First-principles data

| formula | symmetry | system | theory | remark | result |
|---|---|---|---|---|---|
| Sn₂GeTe₃ | P3̄m1 | +2.4% [11̄00] uniaxial strain | PET-OMat-S (machine-learned potential) | - | energy relative to the unstrained cell 2.069 meV/atom; uniaxial stress, positive in tension 0.914 GPa |
| InGa₂Al₅N₈ | P4̄2m | (001) biaxial strain, ε = -1.5% | PET-OMat-S (machine-learned potential) | - | energy relative to the unstrained cell 4.393 meV/atom; mean in-plane stress, positive in tension -4.091 GPa |
| Mo₂S₂SeTe | P3m1 | (0001) biaxial strain, ε = +2.4% | DFT-LDA | - | energy relative to the unstrained cell 15.51 meV/atom; mean in-plane stress, positive in tension 5.125 GPa |
| TlInAsBr | Fmmm | +2% biaxial strain in the (100) plane | DFT (PBE) | doubtful: it includes the strain energy of another functional's geometry | energy relative to the unstrained cell -8.975 meV/atom |
| CoPtPdZn | Pmm2 | (100) biaxial strain, ε = +2% | r2SCAN meta-GGA | doubtful: it includes the strain energy of another functional's geometry | energy relative to the unstrained cell 19.01 meV/atom |
| PtPdSi | F4̄3m | +3% strain along [001], no Poisson relaxation | PET-MAD-S 1.6 (machine-learned potential) | - | energy relative to the unstrained cell 8.849 meV/atom; uniaxial stress, positive in tension 5.757 GPa |
| Ruddlesden-Popper Sr₂SnO₄ | I4/mmm | +2.4% biaxial strain in (100), no Poisson relaxation | rigid-ion Morse (force field) | - | energy relative to the unstrained cell 13.42 meV/atom; mean in-plane stress, positive in tension 5.561 GPa |
| rock salt SnSe | Fm3̄m | +2% biaxial strain in (001), no Poisson relaxation | PET-OMat-S (machine-learned potential) | - | energy relative to the unstrained cell 8.258 meV/atom; mean in-plane stress, positive in tension 2.253 GPa |
| Ba₂SnTiO₆ | Amm2 | +1.5% [010] uniaxial strain | DFT (PBEsol) | - | energy relative to the unstrained cell 1.902 meV/atom; uniaxial stress, positive in tension 3.185 GPa |
| SiO2 | I41/amd | -1.6% uniaxial strain along [100] | SevenNet-0+D3(BJ) (machine-learned potential) | - | energy relative to the unstrained cell 2.843 meV/atom; uniaxial stress, positive in tension -6.660 GPa |
| Ca₂RuO₄ | Cmce | -0.75% [010] uniaxial strain | SevenNet-0 (machine-learned potential) | - | energy relative to the unstrained cell 0.170 meV/atom; uniaxial stress, positive in tension -0.570 GPa |
| MgZnO₂ | I4̄2d | +1% biaxial strain in (100), no Poisson relaxation | MACE-MPA-0 (machine-learned potential) | - | energy relative to the unstrained cell 1.941 meV/atom; mean in-plane stress, positive in tension 2.473 GPa |